r²SCAN+rVV10 predicts that ordered LiInTe0.5Se1.5 (space group #6) has a volume per atom of 23 A^3/atom.

r²SCAN, against HSE06's band edges gives Ga at the Ge position in KSr2Y2Ge2O8(AsO4) (space group #142) an acceptor level position above Ev of 1.86 eV and an ionisation energy of the defect's deepest level with respect to the closer band edge of 1.86 eV.

r²SCAN gives Zr5AgIn3 (space group #193) a volume per atom of 22 A^3/atom.

LDA against the same mixture relaxed again gives Cu3VO4 (space group I-42m) (compare: mixture) a formation energy with respect to competing phases (LDA) of 3 meV per atom.

r²SCAN gives ε-Lu2S3 a density of 6.26 g/cm^3, an energy relative to competing phases of 16 meV per atom and a cohesive energy of 5.81 eV per atom. When Lu2S3 (R-3c) is measured, the density is 6.26 g/cm³ (rhombohedral, 298 K).

r²SCAN gives Sr2TiSiO6 (space group Fm-3m) a modulus of rigidity (G) of 141 GPa and a Young's modulus (Y) of 344 GPa.

RPBE gives the (111) facet of MgPdCd2 (space group #123) (slab: large) (remark: relaxed again to a volume 10% larger than its try's) an Ead of H using RPBE of 0.11 eV, a ΔE_CO* (RPBE) of -0.51 eV and a RPBE adsorption energy difference ΔE_H − ΔE_CO of 0.62 eV.

r²SCAN predicts that the (010) facet of OsIr2 (space group #63) has a surface energy of 3.0 J/m^2.